{"compound": "Au_2 on clean rutile TiO2(110)", "system": "most favorable adsorption geometry found, cluster unreacted with the surface", "method": "GGA-PBEsol", "remark": "the same calculation in r2SCAN+rVV10 missed its lab check; depends on the slab's thickness", "binding energy per atom against isolated adatoms (positive if bound) [eV]": 1.39, "energy to detach one atom as an isolated adatom [eV]": 2.77, "energy per atom relative to the bulk metal [eV]": 1.52, "binding energy per atom against free atoms (positive if bound) [eV]": 2.21}
{"compound": "Zn_4 cluster on monolayer MoTe2", "system": "most favorable adsorption geometry found, cluster unreacted with the surface", "method": "GGA-PBEsol", "remark": "the same calculation in r2SCAN+rVV10 missed its lab check", "binding energy per atom against isolated adatoms (positive if bound) [eV]": 0.31, "energy to detach one atom as an isolated adatom [eV]": 0.37, "energy per atom relative to the bulk metal [eV]": 1.07, "binding energy per atom against free atoms (positive if bound) [eV]": 0.51, "energy to split into adsorbed clusters of 2 and 2 atoms [eV]": 0.70}
{"compound": "adsorbed In4 cluster on the basal plane of monolayer 1T-PtSe2", "system": "most favorable adsorption geometry found, cluster unreacted with the surface", "method": "r2SCAN+rVV10", "remark": "this method missed its lab check", "binding energy per atom against isolated adatoms (positive if bound) [eV]": 0.16, "energy to detach one atom as an isolated adatom [eV]": 0.41, "binding energy per atom against free atoms (positive if bound) [eV]": 1.98, "energy to split into adsorbed clusters of 2 and 2 atoms [eV]": 0.61}
{"compound": "RuO2(110)-supported Re_3 cluster (bare support)", "system": "lowest-energy structure found, surface reactions included", "method": "RPBE", "remark": "the same calculation in r2SCAN+rVV10 missed its lab check; it reacts with the surface, and a lower structure may well be missing; the slab's magnetism may be an artefact", "binding energy per atom against isolated adatoms (positive if bound) [eV]": 0.22, "energy per atom relative to the bulk metal [eV]": 0.34, "binding energy per atom against free atoms (positive if bound) [eV]": 6.70}
{"compound": "a 3-atom Nb cluster on bare monoclinic HfO2(-111)", "system": "lowest form found, unreacted with the surface", "method": "r2SCAN+rVV10", "remark": "this method missed its lab check; rests on an intact structure that is metastable against reacting with the surface", "binding energy per atom against isolated adatoms (positive if bound) [eV]": 1.77, "energy to detach one atom as an isolated adatom [eV]": 2.79}
{"compound": "InP(110)-supported Zn_6 cluster (bare support)", "system": "most favorable adsorption geometry found, cluster unreacted with the surface", "method": "HSE06+D3(BJ)//r2SCAN+rVV10", "remark": "the same calculation in r2SCAN+rVV10 missed its lab check; the intact adatom is only metastable; the flat form isn't level", "binding energy per atom against isolated adatoms (positive if bound) [eV]": 0.04}
{"compound": "adsorbed Sb5 cluster on the basal plane of monolayer 1T-HfS2", "system": "most favorable adsorption geometry found, cluster unreacted with the surface", "method": "GGA-PBEsol", "remark": "the same calculation in r2SCAN+rVV10 missed its lab check", "binding energy per atom against isolated adatoms (positive if bound) [eV]": 1.66, "energy to detach one atom as an isolated adatom [eV]": 1.64, "binding energy per atom against free atoms (positive if bound) [eV]": 2.68, "energy to split into adsorbed clusters of 3 and 2 atoms [eV]": 2.29}
{"compound": "Pt_6/β-Si3N4(10-10) with surface NH2 and NH densities of 4.5 and 4.5 nm⁻², respectively", "system": "most favorable adsorption geometry found, cluster unreacted with the surface", "method": "HSE06+D3(BJ)//r2SCAN+rVV10", "remark": "the same calculation in r2SCAN+rVV10 missed its lab check; an atom lies within the surface; a lower flat form between the capping groups may have been missed; rests on an intact structure that is metastable against reacting with the surface; the flat form isn't level", "binding energy per atom against isolated adatoms (positive if bound) [eV]": 1.29}
{"compound": "2-atom Mg cluster on CH3-covered Si(111) with full coverage of one CH3 on each top-layer Si atom", "system": "most favorable adsorption geometry found, cluster unreacted with the surface", "method": "r2SCAN+rVV10", "remark": "this method missed its lab check", "binding energy per atom against isolated adatoms (positive if bound) [eV]": 0.08, "energy to detach one atom as an isolated adatom [eV]": 0.15, "energy per atom relative to the bulk metal [eV]": 1.63, "binding energy per atom against free atoms (positive if bound) [eV]": 0.19}
{"compound": "Ti_2/ZnO(10-10) (wurtzite, bare surface)", "system": "lowest-energy structure found, surface reactions included", "method": "HSE06+D3(BJ)//r2SCAN+rVV10", "remark": "the same calculation in r2SCAN+rVV10 missed its lab check; may include a change of the surface itself; an atom lies within the surface; it reacts with the surface, and a lower structure may well be missing; the program warned about an electronic state", "binding energy per atom against isolated adatoms (positive if bound) [eV]": 0.32}
{"compound": "a 6-atom W cluster on α-cristobalite SiO2(101) with 2.4 OSiMe3 and 2.4 OH per nm²", "system": "lowest form found, unreacted with the surface", "method": "HSE06+D3(BJ)//r2SCAN+rVV10", "remark": "the same calculation in r2SCAN+rVV10 missed its lab check; may include a change of the surface itself; an atom lies within the surface; includes the cost of raising sunken adatoms to the surface; rests on an intact structure that is metastable against reacting with the surface", "binding energy per atom against isolated adatoms (positive if bound) [eV]": 3.80}
{"compound": "GaN(10-10)-supported Fe_5 cluster (bare support)", "system": "most favorable adsorption geometry found, cluster unreacted with the surface", "method": "rev-vdW-DF2", "remark": "the same calculation in r2SCAN+rVV10 missed its lab check; the intact adatom is only metastable", "binding energy per atom against isolated adatoms (positive if bound) [eV]": 1.05}
{"compound": "TiC(100)-supported Mg_5 cluster (bare support)", "system": "most favorable adsorption geometry found, cluster unreacted with the surface", "method": "r2SCAN+rVV10", "remark": "this method missed its lab check; a larger cell may hold a lower, longer shape", "binding energy per atom against isolated adatoms (positive if bound) [eV]": 0.51, "energy to detach one atom as an isolated adatom [eV]": 0.63, "energy per atom relative to the bulk metal [eV]": 0.14, "binding energy per atom against free atoms (positive if bound) [eV]": 1.67, "energy to split into adsorbed clusters of 3 and 2 atoms [eV]": 0.85}